{"formula": "orthorhombic LaCs2F5", "sg": "Pnma", "xc": "PBE0", "energy for water vapour to drive off HF [eV per HF]": 0.98}